{"compound": "wurtzite AlN", "space_group": "P6_3mc", "system": "Ta(Al), charge +1, spin 1/2, about Cs symmetry, nucleus: Al with 4 N at 1.87 to 1.91 Å, 3.03 Å from the atom with the most spin", "method": "DD-PBE0 on HSE06 geometries", "remark": "the sign means little, as η is near 1", "²⁷Al quadrupolar coupling constant [MHz]": 4.67}
{"compound": "α-Al2O3", "space_group": "R-3c", "system": "N on O's site next to Zr on Al's site, charge -1, spin 1/2, about C1 symmetry, nucleus: Al with 6 O at 1.81 to 1.99 Å, 3.58 Å from the atom with the most spin", "method": "r2SCAN on HSE06 geometries", "²⁷Al quadrupolar coupling constant [MHz]": -4.27, "Voronoi atomic spin population ρ [electrons]": 0.003}